| crystal | space group | functional | remark | top zone-centre optical mode [cm-1] |
|---|---|---|---|---|
| GeZnO2 | Pmc21 | GGA-PBEsol | without LO-TO splitting | 656 |